Simulation summary

Compound & Symmetry & Case & expt. & Functional & Remark & Result \\
\hline
trigonal yttrium oxyfluoride & - & gold incorporated on the yttrium sublattice & - & G0W0@r²SCAN + r²SCAN relaxation energies & spin-orbit coupling matters here, and is left out; less sure for a partly filled d or f shell; the host's gap may be too narrow; not converged with the cell's size; not checked against measurements & acceptor ionization energy (0/-) 3.05 eV; (-/2-) thermodynamic transition level above the valence band edge 3.44 eV \\
InAl7N8 & Cm & interstitial Pd, an ordered alloy & - & r²SCAN with HSE06 band edges & a lower state may be missing; less sure for a partly filled d or f shell; an unsure finite-size correction; the host's gap may be too narrow & (3+/2+) thermodynamic transition level above the valence band edge 0.46 eV; (3+/2+) thermodynamic transition level below the conduction band edge 4.07 eV; (2+/+) thermodynamic transition level above the valence band edge 1.24 eV; (2+/+) thermodynamic transition level below the conduction band edge 3.29 eV \\
sinoite (disilicon dinitride oxide) & - & chromium incorporated on the silicon sublattice, total spin moment of 1 μB in the +1 charge state and 2 μB in the 0 charge state & - & HISS & this method missed its lab check & (+/0) thermodynamic transition level above the valence band edge 0.79 eV; donor ionization energy (+/0) 6.64 eV \\
HZO & Pc & complex of scandium incorporated on the hafnium sublattice and yttrium incorporated on the hafnium sublattice, ordered alloy, ground-state structure in each charge state & - & HSE06 hybrid DFT & the pair may not be bound; its two charges lie on unlike sites or axes; not checked against measurements & (0/2-) thermodynamic transition level above the valence band edge 1.01 eV; pressure coefficient of ε(0/-2) − E$_V$ -12 meV/GPa; pressure coefficient of the (0/-2) transition level relative to the conduction band, as depth below the CBM 23 meV/GPa \\
diamond cubic Si & Fd-3m & S on Si's site next to Sb on Si's site, net spin 0 μB at charge +1 and 1 μB at charge 0 & - & r2SCAN meta-GGA & it has rearranged away from the named sites; depends on the cell's size; this method missed its lab check & (+/0) thermodynamic transition level above the valence band edge 0.72 eV; donor ionization energy (+/0) 0.06 eV \\
CuAu-ordered GaAlAs$_2$ & - & platinum at an interstitial site, ordered phase of the alloy & - & r²SCAN with HSE06 band edges & a lower state may be missing; spin-orbit coupling matters here, and is left out; less sure for a partly filled d or f shell & (+/0) thermodynamic transition level above the valence band edge 0.27 eV; donor ionization energy (+/0) 1.58 eV \\
sapphire (aluminum oxide) & - & molybdenum at an interstitial site, total spin moment of 1 μB in the -1 charge state and 0 μB in the -2 charge state & - & HISS & one charge is never the lowest (negative U); this method missed its lab check & (-/2-) thermodynamic transition level above the valence band edge 7.52 eV; (-/2-) thermodynamic transition level below the conduction band edge 1.92 eV \\
4H-silicon carbide & - & complex of magnesium incorporated on the silicon sublattice and silicon on the carbon site, hexagonal (h) Si site and quasicubic (k) C site, spin moment 1 μB (q = +1) and 0 μB (q = 0), metastable at q = 0 & - & HISS & it has rearranged away from the named sites; one charge is never the lowest (negative U); this method missed its lab check & (+/0) thermodynamic transition level above the valence band edge 1.04 eV; donor ionization energy (+/0) 2.64 eV \\
zinc-blende GaAs & F-43m & Zr on Ga's site, net spin 0 μB at charge +1 and 1 μB at charge 0 & - & HISS & this method missed its lab check & (+/0) thermodynamic transition level above the valence band edge 1.11 eV; donor ionization energy (+/0) 0.61 eV \\
beta-gallium(III) oxide & - & sulfur incorporated on the oxygen sublattice, O site in a shell of 3 Ga, mean radius 1.91 Å, charge states +1 and 0 with net moments of 1 μB and 0 μB respectively & - & HSE06 hybrid DFT & one charge is never the lowest (negative U) & (+/0) thermodynamic transition level above the valence band edge 1.05 eV; donor ionization energy (+/0) 3.16 eV \\
monoclinic HfO2 & P21/c & Sc on Hf's site next to Sc on Hf's site, in its lowest form at each charge & - & r2SCAN meta-GGA & the pair may not be bound; its two charges lie on unlike sites or axes; not checked against measurements & (0/2-) thermodynamic transition level above the valence band edge 0.41 eV; pressure coefficient of ε(0/-2) − E$_V$ 8 meV/GPa; pressure coefficient of the (0/-2) transition level relative to the conduction band, as depth below the CBM -2 meV/GPa \\
cubic MgZn$_3$Se$_4$ & P$\bar{4}$3m & tin incorporated on the magnesium sublattice, ordered phase of the alloy & - & HSE06 hybrid DFT & the host's gap may be too narrow & (2+/+) thermodynamic transition level above the valence band edge 1.44 eV; (2+/+) thermodynamic transition level below the conduction band edge 1.20 eV; (+/0) thermodynamic transition level above the valence band edge 1.74 eV; donor ionization energy (+/0) 0.89 eV \\
monoclinic YAl$_3$N$_4$ & Cm & potassium incorporated on the yttrium sublattice, ordered phase of the alloy & - & HSE06 hybrid DFT & the host's gap may be too narrow & (4+/3+) thermodynamic transition level above the valence band edge 0.80 eV; (4+/3+) thermodynamic transition level below the conduction band edge 2.93 eV; (-/2-) thermodynamic transition level above the valence band edge 1.84 eV; (-/2-) thermodynamic transition level below the conduction band edge 1.89 eV \\
monoclinic zirconium dioxide & - & scandium incorporated on the zirconium sublattice, total spin moment of 1 μB in the 0 charge state and 0 μB in the -1 charge state & - & HSE06 hybrid DFT & the same atoms are lower as another defect; the host itself traps this carrier about as well & acceptor ionization energy (0/-) 0.62 eV; (0/-) thermodynamic transition level below the conduction band edge 4.67 eV \\
gallium antimonide & - & ruthenium at an interstitial site & - & G0W0@r²SCAN + r²SCAN+rVV10 relaxation energies & an unsure finite-size correction; a lower state may be missing; spin-orbit coupling matters here, and is left out; less sure for a partly filled d or f shell; a charge may not be stable; the guest may have taken a host atom's site; not converged with the cell's size; not checked against measurements & (2+/+) thermodynamic transition level above the valence band edge 0.13 eV \\
tetragonal PTO & - & manganese at an interstitial site & - & HSE06 hybrid DFT & a lower state may be missing; less sure for a partly filled d or f shell; the host's gap is unsure; this method missed its lab check & (3+/2+) thermodynamic transition level above the valence band edge 1.90 eV; (3+/2+) thermodynamic transition level below the conduction band edge 1.21 eV; (2+/+) thermodynamic transition level above the valence band edge 2.81 eV; (2+/+) thermodynamic transition level below the conduction band edge 0.30 eV \\
germanium & - & substitutional silver impurity, lowest-energy configuration for each charge state & Ge (Fd-3m): defect level above the valence band = 0.035 eV (for Ag, donor, +/0, substitutional, DLTS) & r2SCAN meta-GGA & the spin is unsure; one charge would lose its carrier to a band & (+/0) thermodynamic transition level above the valence band edge -0.07 eV; pressure coefficient of ε(+1/0) − E$_V$ 3 meV/GPa; pressure coefficient of the (+1/0) transition level relative to the conduction band, as depth below the CBM 43 meV/GPa \\
substitutional V on the W site next to a vacancy of S in a freestanding 2H-WS$_2$ monolayer & - & - & - & dielectric-dependent range-separated hybrid r²SCAN & a charge is only barely stable; such values missed their lab check & (+/0) thermodynamic transition level above the valence band edge 0.12 eV; donor ionization energy (+/0) 2.81 eV; vacuum-aligned ε(+1/0) -6.31 eV \\
cadmium telluride & - & complex of fluorine incorporated on the tellurium sublattice and the cadmium vacancy, lowest-energy configuration for each charge state & - & r2SCAN meta-GGA & not checked against measurements & (+/-) thermodynamic transition level above the valence band edge 0.03 eV; pressure coefficient of ε(+1/-1) − E$_V$ -73 meV/GPa; pressure coefficient of the (+1/-1) transition level relative to the conduction band, as depth below the CBM 153 meV/GPa \\
cubic Ga$_3$AlP$_4$ & P$\bar{4}$3m & niobium incorporated on the gallium sublattice, ordered phase of the alloy & - & r²SCAN with HSE06 band edges & less sure for a partly filled d or f shell & (+/0) thermodynamic transition level above the valence band edge 0.75 eV; donor ionization energy (+/0) 1.54 eV \\
β-silicon nitride & P6$_3$/m & complex of oxygen incorporated on the nitrogen sublattice and the nitrogen vacancy, N sites with 3 Si ligands, mean bond length 1.73 Å, and 3 Si ligands, mean bond length 1.74 Å, net spin moment 0 μB when the charge is +2 and 1 μB when it is +1, metastable geometry at charge +2 & - & DD-r²SCAN & one charge is never the lowest (negative U); the pair isn't bound at some charges & (2+/+) thermodynamic transition level above the valence band edge 2.29 eV; (2+/+) thermodynamic transition level below the conduction band edge 4.66 eV \\
monoclinic GaAl$_7$N$_8$ & Cm & cerium incorporated on the aluminum sublattice, chemically ordered alloy, 4b site, 4 N neighbors, mean bond length 1.89 Å & - & G0W0@r²SCAN + r²SCAN relaxation energies & less sure for a partly filled d or f shell; the host's gap may be too narrow; a doubtful quasiparticle; not converged with the cell's size; not checked against measurements & (+/0) thermodynamic transition level above the valence band edge 2.91 eV \\
Co atom inserted into amorphous La$_2$O$_3$ & - & ground-state site in each structural model, averaged over models & - & r²SCAN+rVV10 on r²SCAN geometries & not checked against measurements; a learned potential made the glass & (2+/+) thermodynamic transition level above the valence band edge 1.48 eV \\
tausonite (STO) & - & cerium incorporated on the strontium sublattice & - & HSE06 hybrid DFT & less sure for a partly filled d or f shell; the host's gap is unsure; not checked against measurements & (2+/+) thermodynamic transition level above the valence band edge 1.39 eV; (2+/+) thermodynamic transition level below the conduction band edge 1.95 eV \\